Simulation summary

Sc10Ge4N3 (I4/mmm)
functional: OFR2
density of states within about 0.4 eV of the Fermi energy: 0.608 states/eV per atom

hexagonal Al9Fe2Ba (P6/mmm), neutral Al-site vacancy (10-fold site), 24-atom supercell
functional: DFT (LDA)
density of states within about 0.4 eV of the Fermi energy: 0.550 states/eV per atom

tetragonal ScYMg14 (P4/mmm), neutral interstitial O atom, 64-atom supercell
functional: HISS
density of states within about 0.4 eV of the Fermi energy: 0.407 states/eV per atom

hexagonal americium(III) chloride (P6_3/m)
functional: DFT-r2SCAN
remark: doubtful: the cells may be in different spin or electronic states, so their differences needn't come from the stated change
density of states within about 0.4 eV of the Fermi energy: 1.000 states/eV per atom

monoclinic NiPt5GeSi2 (Cm), neutral Pt-site vacancy (11-fold site), 27-atom supercell
functional: HSE12s
density of states within about 0.4 eV of the Fermi energy: 0.172 states/eV per atom

ScTiN (Pnma), neutral N vacancy, 24-atom cell
functional: r2SCAN+rVV10
density of states within about 0.4 eV of the Fermi energy: 0.790 states/eV per atom

cubic In2Ni6N (Fm-3m), neutral In-site vacancy, 36-atom supercell
functional: r2SCAN+rVV10
remark: doubtful: the average over energy may be far from the value at the Fermi level itself, and can even change the other way
density of states within about 0.4 eV of the Fermi energy: 0.601 states/eV per atom

AgSnBi (R-3m), neutral Sn vacancy, 24-atom cell
functional: optB88-vdW
density of states within about 0.4 eV of the Fermi energy: 0.310 states/eV per atom

TaIrNi4 (F-43m)
functional: DFT (LDA)
density of states within about 0.4 eV of the Fermi energy: 1.091 states/eV per atom

monoclinic Al4Ru6SiGe (C2/m)
functional: r2SCAN+rVV10
density of states within about 0.4 eV of the Fermi energy: 0.541 states/eV per atom

monoclinic In5Ag4Au3 (Cm)
functional: HISS
density of states within about 0.4 eV of the Fermi energy: 0.230 states/eV per atom

tetragonal Zn4AgLa2Ge3 (P-4m2), neutral Zn-on-La antisite defect, 30-atom supercell
functional: DFT-r2SCAN
density of states within about 0.4 eV of the Fermi energy: 0.261 states/eV per atom

filled skutterudite Ru4YP12
functional: rVV10
density of states within about 0.4 eV of the Fermi energy: 0.203 states/eV per atom

trigonal HfScN (P3m1), neutral Hf-site vacancy, 27-atom supercell
functional: optB88-vdW
density of states within about 0.4 eV of the Fermi energy: 0.741 states/eV per atom

trigonal PdNi7Se8 (P-3m1)
functional: DFT-r2SCAN
density of states within about 0.4 eV of the Fermi energy: 0.663 states/eV per atom
PdSe–NiSe mixing energy (P63/mmc endmembers as reference): 12.56 meV atom⁻¹

orthorhombic Cu2SrO3 (Cmmm), Mo substituting for Sr, 1 in every 6 substituted
functional: DFT-PBEsol
density of states within about 0.4 eV of the Fermi energy: 0.371 states/eV per atom
spin polarization near the Fermi level: 10.17 %
maximum site-projected spin moment: 1.030 μB

orthorhombic NiRh4Ca2B4 (Fmmm)
functional: vdW-DF2
density of states within about 0.4 eV of the Fermi energy: 0.198 states/eV per atom

rhombohedral Al8InSr5 (R-3m), Ba substituting for Sr (18-fold site), 1 in every 20 substituted
functional: mTASK
density of states within about 0.4 eV of the Fermi energy: 0.342 states/eV per atom

NaCl-type indium phosphide, Au substituting for In, 1 in every 27 substituted
functional: r2SCAN+SOC
remark: doubtful
density of states within about 0.4 eV of the Fermi energy: 0.381 states/eV per atom

Nb4AlC3 (P63/mmc), Mo substituting for Nb (3-fold site), 12.5% Mo
functional: AM05
density of states within about 0.4 eV of the Fermi energy: 0.363 states/eV per atom

tetragonal ZnPt6Sc (P4/mmm)
functional: v2-sregTM
density of states within about 0.4 eV of the Fermi energy: 0.685 states/eV per atom

In4GaTe3Se2 (Cm), neutral Te vacancy (site 2 of 3), 30-atom cell
functional: mBEEF
density of states within about 0.4 eV of the Fermi energy: 0.334 states/eV per atom

trigonal ordered Sr0.75Ca0.25Al2 (P3m1), Na substituting for Sr (next to 12 Al and 4 Sr), 1 in every 9 substituted
functional: DFT-r2SCAN
density of states within about 0.4 eV of the Fermi energy: 0.440 states/eV per atom

H-phase AlTi2N, Na substituting for Ti, 1 in every 16 substituted
functional: r2SCAN+D3(BJ)
density of states within about 0.4 eV of the Fermi energy: 0.408 states/eV per atom

HfTi2N3 (P-1), neutral H interstitial, 24-atom cell
functional: DFT-PBEsol
density of states within about 0.4 eV of the Fermi energy: 0.382 states/eV per atom

rhombohedral Sn3In3Se8 (R-3m), Te substituting for Se (next to 1 In and 3 Sn), 1 in every 16 substituted
functional: DFT-r2SCAN
density of states within about 0.4 eV of the Fermi energy: 0.375 states/eV per atom

Mn3Ge (P63/mmc), In substituting for Ge, 25% In
functional: DFT-HSE06
density of states within about 0.4 eV of the Fermi energy: 0.485 states/eV per atom
spin polarization near the Fermi level: -52.37 %
total spin magnetic moment of the cell: 51 μB
maximum site-projected spin moment: 4.356 μB

tetragonal PtFeHf4 (P4/mcc)
functional: DFT-HSE06
density of states within about 0.4 eV of the Fermi energy: 0.696 states/eV per atom

Nb2Se (C2/m)
functional: MS0
density of states within about 0.4 eV of the Fermi energy: 0.575 states/eV per atom

D019 GaFe3, Hg substituting for Ga, 1 in every 6 substituted
functional: DFT-HSE06
density of states within about 0.4 eV of the Fermi energy: 0.383 states/eV per atom
spin polarization near the Fermi level: -45.07 %
total spin magnetic moment of the cell: 49.36 μB
maximum site-projected spin moment: 2.959 μB

tetragonal Au5Ba2Ge3 (P-4m2), neutral Au-site vacancy (site 4 of 4), 30-atom supercell
functional: DFT-HSE06
density of states within about 0.4 eV of the Fermi energy: 0.298 states/eV per atom

rhombohedral Ga6La3SiGe5 (R3)
functional: DFT-PBEsol
density of states within about 0.4 eV of the Fermi energy: 0.357 states/eV per atom
LaGa2Ge2–LaGa2Si2 mixing energy (P-3m1 endmembers as reference): -0.224 meV atom⁻¹